Calculations on In3AlN4 (Cm) (+1.5% biaxial strain in the (001) plane, other dimensions held) with GFN1-xTB (tight binding) yield an energy relative to the unstrained structure of 4.093 meV atom⁻¹ and an average in-plane stress (tensile positive) of 2.599 GPa.
Calculations on rhombohedral BiSb3SeTe5 (R3m, No. 160) (+2.25% shear strain between [100] and [010]) with MACE-MPA-0+D3(BJ) (machine-learned potential) yield an energy relative to the unstrained structure of 1.089 meV atom⁻¹ and a shear stress σs of 0.497 GPa.
With PET-OMat-S (machine-learned potential), we obtain for Hf3ZrO8 (Pmm2) (+1.6% biaxial strain in the (001) plane, other dimensions held) an energy relative to the unstrained structure of 10.29 meV atom⁻¹ and an average in-plane stress (tensile positive) of 8.764 GPa.
Calculations on tetragonal tin(IV) fluoride (I4/mmm, No. 139) (-0.8% biaxial strain in the (001) plane) with rev-vdW-DF2 yield an energy relative to the unstrained structure of 2.161 meV atom⁻¹ and an average in-plane stress (tensile positive) of -2.352 GPa.
Calculations on hcp zirconium (+2% uniaxial strain along [11-20]) with EAM (force field) yield an energy relative to the unstrained structure of 2.783 meV atom⁻¹ and a uniaxial tensile stress (negative in compression) of 1.940 GPa.
With PBEsol, we obtain for MnP-type nickel monosilicide (-3% biaxial strain in the (010) plane, other dimensions held) an energy relative to the unstrained structure of 27.10 meV atom⁻¹ and an average in-plane stress (tensile positive) of -12.81 GPa.
With PET-OMat-S (machine-learned potential), we obtain for rhombohedral WTi3C4 (R-3m, No. 166) (+2% biaxial strain in the (0001) plane) an energy relative to the unstrained structure of 13.96 meV atom⁻¹ and an average in-plane stress (tensile positive) of 10.71 GPa.
With GFN1-xTB (tight binding), we obtain for hexagonal WSSe (P-6m2, No. 187) (+2.4% biaxial strain in the (0001) plane, other dimensions held) an energy relative to the unstrained structure of 13.74 meV atom⁻¹ and an average in-plane stress (tensile positive) of 4.857 GPa.